When C22H24CoN4O8 (P-1, no. 2) is calculated with r2SCAN+rVV10 shifted to the HSE06 gap, the refractive index extrapolated to infinite wavelength is 1.69, the electronic part of the relative permittivity (ε_el) is 2.86, the refractive index at 589 nm is 1.72, the birefringence Δn at long wavelengths is 0.279, the Δn(589 nm) is 0.306 and the Abbe number is 34.
We ran r2SCAN shifted to the HSE06 gap on MoCr2Si6 (C222) and found that its refractive index extrapolated to infinite wavelength is 4.67, its electronic part of the relative permittivity (ε_el) is 21.8, its refractive index at 589 nm is 6.45, its birefringence Δn at long wavelengths is 0.278, its Δn(589 nm) is 1.986 and its direct-transition absorption onset at α = 1 × 10⁴ cm⁻¹ is 1.54 eV.
When zinc molybdate (P-1, no. 2) is calculated with r2SCAN shifted to the HSE06 gap, the refractive index extrapolated to infinite wavelength is 1.98, the electronic part of the relative permittivity (ε_el) is 3.90, the refractive index at 589 nm is 2.02, the birefringence Δn at long wavelengths is 0.025, the Δn(589 nm) is 0.025 and the Abbe number is 29.
When AgPSe3 (C2/m, no. 12) is calculated with r2SCAN+rVV10 shifted to the HSE06 gap, the refractive index extrapolated to infinite wavelength is 3.09, the electronic part of the relative permittivity (ε_el) is 9.57, the refractive index at 589 nm is 3.74, the birefringence Δn at long wavelengths is 0.394, the Δn(589 nm) is 0.839 and the direct-transition absorption onset at α = 1 × 10⁴ cm⁻¹ is 1.75 eV.
When ordered SrSe0.75S0.25 (P4/mmm, no. 123) is calculated with r2SCAN+rVV10 shifted to the HSE06 gap, the refractive index extrapolated to infinite wavelength is 2.15, the electronic part of the relative permittivity (ε_el) is 4.62, the refractive index at 589 nm is 2.25, the birefringence Δn at long wavelengths is 0.001, the Δn(589 nm) is 0.001 and the Abbe number is 15.
We ran r2SCAN shifted to the HSE06 gap on Cr2ScRbO8 (P-3m1, no. 164) and found that its refractive index extrapolated to infinite wavelength is 1.95, its electronic part of the relative permittivity (ε_el) is 3.80, its refractive index at 589 nm is 2.03, its birefringence Δn at long wavelengths is 0.017, its Δn(589 nm) is 0.009 and its Abbe number is 15.
When C13H12O6 (P21) is calculated with r2SCAN+rVV10 shifted to the HSE06 gap, the refractive index extrapolated to infinite wavelength is 1.68, the electronic part of the relative permittivity (ε_el) is 2.83, the refractive index at 589 nm is 1.71, the birefringence Δn at long wavelengths is 0.185, the Δn(589 nm) is 0.203 and the Abbe number is 36.
When TaBiCaO5 (Pbca, no. 61) is calculated with r2SCAN shifted to the HSE06 gap, the refractive index extrapolated to infinite wavelength is 2.09, the electronic part of the relative permittivity (ε_el) is 4.39, the refractive index at 589 nm is 2.15, the birefringence Δn at long wavelengths is 0.017, the Δn(589 nm) is 0.021 and the Abbe number is 27.